Simulation summary

When Ti2Co2SiGe (Pmc21) (4 + 4 superlattice) is calculated with HSEsol, the calculated band gap Eg is 0.00 eV.

When AgPO2 (Pm) is calculated with r2SCAN+D3(BJ), the calculated band gap Eg is 1.36 eV.

We ran r2SCAN+D3(BJ)-ATM on tetragonal TiNb₂Cd (P4₂/mmc) and found that its calculated band gap Eg is 0.00 eV.

We ran DFT (PBEsol) on NbNiPt (Pmmn) (2 + 2 superlattice) and found that its calculated band gap Eg is 0.00 eV.

When LiAuS (Cmcm) is calculated with TM, the calculated band gap Eg is 1.20 eV.

We ran HSE06 hybrid DFT on orthorhombic Zr₂TeSe (Pmc2₁) and found that its calculated band gap Eg is 0.00 eV.

When orthorhombic Au₂Ga (Pnma) is calculated with HSE12, the calculated band gap Eg is 0.00 eV.

When tetragonal MnFeNi₄GaSi (P4mm) (superlattice with a 2 + 2 repeat) is calculated with HSEsol, the calculated band gap Eg is 0.00 eV.

When YTaIr2Sb2 (Pmn21) is calculated with DFT (PBEsol), the calculated band gap Eg is 0.82 eV.

We ran WC on tetragonal BeHgSiGeAs₄ (I-4) (superlattice with a 1 + 1 repeat) and found that its calculated band gap Eg is 0.41 eV.

When trigonal MgYCuP₂ (P3m1) is calculated with r2SCAN meta-GGA, the calculated band gap Eg is 0.43 eV.

When tetragonal TaVMo₂Mn₂Ge₂ (P-4m2) (superlattice with a 1 + 1 repeat) is calculated with r2SCAN meta-GGA (remark: doubtful), the calculated band gap Eg is 0.00 eV.

When monoclinic Al₂SeSBrCl (Pm) (superlattice with a 2 + 2 repeat) is calculated with evGW0@r2SCAN, the calculated band gap Eg is 4.61 eV.

When tetragonal Cr₄BC (P4/mbm) (superlattice with a 2 + 2 repeat) is calculated with HSE12, the calculated band gap Eg is 0.00 eV.

We ran MVS on Y6Ga2CN (P4/mmm) (1 + 1 superlattice) and found that its calculated band gap Eg is 0.00 eV.

When tetragonal Ti₂CrCo (P4/mmm) is calculated with HSEsol, the calculated band gap Eg is 0.00 eV.